First-principles data

At the r²SCAN level, Hf<sub>5</sub>Si<sub>3</sub> (space group P6<sub>3</sub>/mcm, no. 193) shows a mass density of 11.06 g/cm³, an E<sub>compound</sub> − E<sub>competing</sub> phases of 38 meV/atom, a cohesive energy of 6.51 eV/atom and a DOS at E<sub>F</sub> of 0.36 per eV per atom. In experiments on it, the density is 10.837 g/cm³ (X-ray).
At the r2SCAN+rVV10 level, tetragonal zirconia shows a mass density of 6.09 g/cm³, an E<sub>compound</sub> − E<sub>competing</sub> phases of 20 meV/atom and a cohesive energy of 7.67 eV/atom. Measurements on it find a density of 6.1 g/cm³ (tetragonal, high-temperature form). Measurements on ZrO2 (phase not stated) find a cohesive energy of 7.573 eV per atom (heats of formation).
At the r²SCAN level, Al<sub>3</sub>Mn<sub>4</sub>Ti<sub>2</sub> (space group P-3m1, no. 164) shows a mass density of 5.15 g/cm³, an E<sub>compound</sub> − E<sub>competing</sub> phases of 23 meV/atom, a cohesive energy of 3.99 eV/atom and a DOS at E<sub>F</sub> of 0.46 per eV per atom.
According to r²SCAN, Ba<sub>2</sub>La<sub>3</sub>NbO<sub>15</sub>Ti<sub>3</sub> (space group P3c1, no. 158) has a mass density of 6.10 g/cm³, an E<sub>compound</sub> − E<sub>competing</sub> phases of 7 meV/atom and a cohesive energy of 6.79 eV/atom.
According to r²SCAN, gold(I) sulfide (space group Pn-3m, no. 224) has a mass density of 9.62 g/cm³, an E<sub>compound</sub> − E<sub>competing</sub> phases of -28 meV/atom and a cohesive energy of 3.38 eV/atom. Measurements on it find a density of 11 g/cm³ (cubic, 298 K).
According to r²SCAN, Tl2Cu2SnTe4 (space group Fmm2) has a mass density of 7.36 g/cm³, an E<sub>compound</sub> − E<sub>competing</sub> phases of 24 meV/atom and a cohesive energy of 2.93 eV/atom.
At the r2SCAN+U level, CrF<sub>6</sub>Pd (space group P-1, no. 2) shows a mass density of 4.72 g/cm³ and an E<sub>compound</sub> − E<sub>competing</sub> phases of 42 meV/atom.
At the r²SCAN level, CsHgTl<sub>4</sub> (space group P-6m2, no. 187) shows a mass density of 9.08 g/cm³, an E<sub>compound</sub> − E<sub>competing</sub> phases of 58 meV/atom, a cohesive energy of 1.65 eV/atom and a DOS at E<sub>F</sub> of 0.47 per eV per atom.
At the r²SCAN level, PtIn6Ge2O9 (space group Fm-3m) shows a mass density of 7.56 g/cm³, an E<sub>compound</sub> − E<sub>competing</sub> phases of -27 meV/atom and a cohesive energy of 4.59 eV/atom.
At the r²SCAN level, β-MgPd<sub>3</sub> shows a mass density of 9.39 g/cm³, an E<sub>compound</sub> − E<sub>competing</sub> phases of 8 meV/atom, a cohesive energy of 3.97 eV/atom and a DOS at E<sub>F</sub> of 0.91 per eV per atom.
According to r²SCAN, Cu<sub>3</sub>Hf<sub>5</sub> (space group P4/mmm, no. 123) has a mass density of 12.43 g/cm³, an E<sub>compound</sub> − E<sub>competing</sub> phases of 33 meV/atom, a cohesive energy of 5.56 eV/atom and a DOS at E<sub>F</sub> of 0.65 per eV per atom.
At the r²SCAN level, CuGePSe (space group R3m, no. 160) shows a mass density of 5.01 g/cm³, an E<sub>compound</sub> − E<sub>competing</sub> phases of 23 meV/atom and a DOS at E<sub>F</sub> of 0.12 per eV per atom.
At the r²SCAN level, AgAl<sub>6</sub>La (space group P4/mmm, no. 123) shows a mass density of 4.18 g/cm³, an E<sub>compound</sub> − E<sub>competing</sub> phases of 32 meV/atom, a cohesive energy of 3.81 eV/atom and a DOS at E<sub>F</sub> of 0.25 per eV per atom.
According to r2SCAN+rVV10, delafossite AgLuO<sub>2</sub> (space group R-3m, no. 166) has a mass density of 8.48 g/cm³, an E<sub>compound</sub> − E<sub>competing</sub> phases of 10 meV/atom and a cohesive energy of 5.86 eV/atom.
At the r2SCAN+rVV10 level, MgNa<sub>2</sub>S<sub>4</sub>Sn (space group P2/m, no. 10) shows a mass density of 3.30 g/cm³, an E<sub>compound</sub> − E<sub>competing</sub> phases of 3 meV/atom and a cohesive energy of 3.69 eV/atom.
According to r²SCAN, ZrRhSi (space group Pnma) has a mass density of 7.69 g/cm³, an E<sub>compound</sub> − E<sub>competing</sub> phases of -81 meV/atom, a cohesive energy of 6.41 eV/atom and a DOS at E<sub>F</sub> of 0.61 per eV per atom.